Simulation summary

La-Ni-Pt-Ga compound LaNi<sub>2</sub>Pt<sub>2</sub>Ga<sub>6</sub> (space group Amm2, no. 38)
functional: DFT-r2SCAN
mean nearest-neighbour (NN) distance of nickel for a coordination number of 8: 2.532 angstrom

magnesium manganese indium sulfide MgMnIn<sub>4</sub>S<sub>8</sub> (space group R3m, no. 160)
functional: PET-OMat-S (machine-learned potential)
bulk modulus: 63 GPa

barium palladium germanide Ba<sub>2</sub>PdGe (space group R3m, no. 160), (11-20)-oriented surface, 6.7 Å slab
functional: DFT-PBEsol
γ<sub>surf</sub>: 0.61 J/m2

rubidium potassium silver antimonide Rb<sub>3</sub>K<sub>2</sub>AgSb<sub>2</sub> (space group R-3m, no. 166), (11-20)-oriented surface, 9.1 Å slab
functional: MS-B86bl
remark: doubtful: it includes the strain energy of another functional's geometry
γ<sub>surf</sub>: 0.28 J/m2

Ge<sub>11</sub>SiC<sub>4</sub> (space group Pm, no. 6), substitutional B on the C site (site 1 of 4), 1 out of 8
functional: vdW-DF-C09
remark: doubtful: it includes the strain energy of another functional's geometry
substitutional energy: -1.44 eV

Au8CdInSb6 (space group Immm)
functional: PET-OMat-S (machine-learned potential)
atomic volume: 23.7 Å³/atom

Mg<sub>2</sub>CdHgZn<sub>2</sub>Te<sub>6</sub> (space group C2, no. 5)
functional: DFT-PBEsol
hole effective mass m<sub>h</sub>* harmonically averaged over directions: 0.215 m₀
Hill shear modulus: 15.11 GPa
VRH Young's modulus: 40.50 GPa
largest normal-mode wavenumber at the simulation cell's Brillouin-zone center: 272.8 cm-1
ΔE<sub>mix</sub> vs. Imm2 MgHgZnTe<sub>3</sub> and Imm2 MgCdZnTe<sub>3</sub>: 0.322 meV atom⁻¹
Voigt-Reuss-Hill Poisson ratio ν<sub>VRH</sub>: 0.340

silver manganese oxide AgMnO<sub>2</sub> (space group C2/m, no. 12), (100)-oriented surface, 10.7 Å slab
functional: DFT-PBEsol
remark: not the ground state
γ<sub>surf</sub>: 0.36 J/m2

barium gold silicide Ba<sub>2</sub>Au<sub>3</sub>Si (space group Pmm2, no. 25), substitutional Ga on the Au site (next to 2 Si), 1 out of 12
functional: HISS
electronic density of states near the Fermi level (within about 0.4 eV): 0.413 states/eV per atom

hafnium tantalum molybdenum carbide HfTa<sub>2</sub>MoC<sub>4</sub> (space group C2/m, no. 12), (010)-oriented surface, 4.7 Å slab
functional: HSE12+SOC
calculated E<sub>gap</sub>: 0.00 eV

GaAlSTeSe (space group P1, no. 1)
functional: DFT-r2SCAN
v<sub>t</sub> (polycrystal): 2.223 km s⁻¹
elastic Debye temperature θ<sub>D</sub>: 245.0 K

calcium lanthanum copper telluride CaLaCuTe<sub>3</sub> (space group Cmcm, no. 63), neutral antisite Cu on the Te sublattice (6-fold site), 36-atom supercell, elemental reference states
functional: DFT-PBEsol
formation energy E<sub>f</sub>: 3.58 eV

strontium cobalt germanide SrCo<sub>4</sub>Ge<sub>6</sub> (space group I-42m, no. 121)
functional: DFT-r2SCAN
a-axis length: 6.317 angstrom
lattice parameter c: 8.528 angstrom
density ρ: 7.409 g/cc
mean NN distance: 2.394 angstrom
minimum distance between any two atoms: 2.290 angstrom

Ti-Pt-Zn compound Ti<sub>2</sub>Pt<sub>3</sub>Zn (space group C2/m, no. 12)
functional: SOGGA
electronic density of states near the Fermi level (within about 0.4 eV): 0.684 states/eV per atom
spin polarization near E<sub>F</sub>: 0.11 %
maximum local spin moment: 0.449 Bohr magnetons

PdNi5 (space group P-3m1), (10-10) surface, 8.8 Å film
functional: vdW-DF2
electronic density of states near the Fermi level (within about 0.2 eV): 1.562 states/eV per atom
spin polarization near E<sub>F</sub>: -77.28 %
maximum local spin moment: 0.808 Bohr magnetons

Fe-Co-Pd compound FeCo<sub>5</sub>Pd (space group R3m, no. 160)
functional: EAM (force field)
bulk modulus: 168 GPa

KAg<sub>3</sub>ZrSeS<sub>3</sub> (space group R3m, no. 160)
functional: MS-PBEl
hole effective mass m<sub>h</sub>* harmonically averaged over directions: 0.940 m₀

V-W compound V<sub>8</sub>W<sub>5</sub> (space group R-3m, no. 166), neutral W vacancy (15-fold site), cell size N<sub>atoms</sub> = 52
functional: r2SCAN+SOC
electronic density of states near the Fermi level (within about 0.4 eV): 0.930 states/eV per atom

indium gallium zinc oxide InGaZnO<sub>4</sub> (space group R3m, no. 160), substitutional Ge on the Zn site, 1 out of 4
functional: SOGGA
substitutional energy: 1.62 eV

Hf6CrSn2 (space group P-62m)
functional: DFT-PBEsol
electronic density of states near the Fermi level (within about 0.4 eV): 0.865 states/eV per atom

AlCl3, Pb substituting for Al in a sheet, 1 in 8
functional: PET-OMat-S+D3(BJ) (machine-learned potential)
substitutional energy: 3.27 eV

In<sub>2</sub>SSe<sub>2</sub>, substitutional As on the Se site (site 1 of 2) in a sheet, 1 out of 8
functional: LAK
calculated largest spacing between adjacent energy levels near the Fermi level: 1.122 eV
calculated gap between the highest occupied and lowest unoccupied levels: 1.122 eV

Pt-Au-In compound Pt<sub>6</sub>AuIn (space group P4/mmm, no. 123)
functional: DFT-r2SCAN
electronic density of states near the Fermi level (within about 0.4 eV): 0.814 states/eV per atom

Ba2MgZn3Ga4 (space group P-4m2), neutral Zn vacancy (5-fold site), 30-atom cell, from the pure elements
functional: DFT-r2SCAN
formation energy E<sub>f</sub>: 1.18 eV

indium gallium aluminum phosphide InGa<sub>2</sub>Al<sub>4</sub>P<sub>7</sub> (space group Imm2, no. 44)
functional: DFT-r2SCAN
a-axis length: 3.908 angstrom
b-axis length: 3.911 angstrom
lattice parameter c: 38.76 angstrom

lanthanum rhodium gold arsenide La<sub>2</sub>Rh<sub>4</sub>AuAs<sub>3</sub> (space group P-4m2, no. 115), neutral antisite La on the Rh sublattice (site 2 of 3), cell size N<sub>atoms</sub> = 30
functional: HISS
remark: doubtful: the average over energy may be far from the value at the Fermi level itself, and can even change the other way
electronic density of states near the Fermi level (within about 0.4 eV): 0.334 states/eV per atom

titanium iridium silicide Ti<sub>2</sub>IrSi<sub>2</sub> (space group P4/mbm, no. 127), substitutional Au on the Ir site, 1 out of 8
functional: DFT-r2SCAN
substitutional energy: 1.85 eV

Sc-Au compound ScAu<sub>5</sub> (space group P-62m, no. 189), (10-10)-oriented surface, 4.3 Å slab
functional: WC
remark: doubtful
electronic density of states near the Fermi level (within about 0.2 eV): 0.603 states/eV per atom

Ni-Ag-Sn compound Ni<sub>2</sub>AgSn (space group Ama2, no. 40), (010)-oriented surface, 9.6 Å slab
functional: WC
electronic density of states near the Fermi level (within about 0.2 eV): 0.823 states/eV per atom

RuPt2 (space group I4/mmm)
functional: AM05
electronic density of states near the Fermi level (within about 0.4 eV): 1.364 states/eV per atom

cobalt aluminum silicide CoAl<sub>6</sub>Si<sub>2</sub> (space group P31m, no. 157), neutral antisite Al on the Si sublattice, cell size N<sub>atoms</sub> = 27
functional: SCAN+rVV10
electronic density of states near the Fermi level (within about 0.4 eV): 0.254 states/eV per atom

lithium vanadium titanium selenide LiVTiSe<sub>4</sub> (space group Cm, no. 8)
functional: DFT-PBEsol
remark: without LO-TO splitting
highest optical phonon frequency at Γ: 335 cm-1